rhombohedral FeIr (R3̄m), under biaxial strain of +1.5% in the (0001) plane / DFT-PBE / largest local magnetic moment (spin contribution) 2.676 μ_B